- oxygen vacancy with 2 incorporated hydrogen atoms near the interface of amorphous La₂O₃ on amorphous SiO₂, a-La₂O₃ side of interface 1, d = 1.8 Å: HSE06 hybrid DFT (remark: one site in one model; shallow levels aren't counted; the passivant doesn't stay bonded at the defect; the defect moves or rebonds away from this site; includes a wider rearrangement of the stack; a stable charge may be missing; its depth differs with its charge) stable charge state at the VBM of amorphous La₂O₃ 4 e, stable charge state with the Fermi level at the conduction band minimum of a-La₂O₃ 0.00 e
- vacant O site near the boundary between non-crystalline La₂O₃ and non-crystalline HfO₂, 1.2 Å deep in the a-La₂O₃ layer measured from interface 1, bonded to 1 Hf and 3 La: r2SCAN meta-GGA (remark: one site in one model; shallow levels aren't counted; includes a wider rearrangement of the stack; a lower structure may be missing) stable charge state at the VBM of amorphous La₂O₃ 2 e, stable charge state with the Fermi level at the conduction band minimum of a-La₂O₃ -1 e